dissociation of adsorbed SiBr₄ into SiBr₃* and Br* on Si-terminated Mo₃Si(110) | optB88-vdW//rev-vdW-DF2 (remark: the same calculation in rev-vdW-DF2 missed its lab check; DFT didn't follow the whole path) | activation barrier relative to the adsorbed reactant 0.10 eV | Ea,app (from the gas-phase reactant) -0.62 eV
the reaction CH3CH2CH2CH3* → CH3CH2CH2CH2* + H* on Al/Ir-terminated IrAl(110) | r2SCAN+rVV10//rev-vdW-DF2 (remark: the same calculation in rev-vdW-DF2 missed its lab check) | activation barrier relative to the adsorbed reactant 0.53 eV | Ea,app (from the gas-phase reactant) 0.03 eV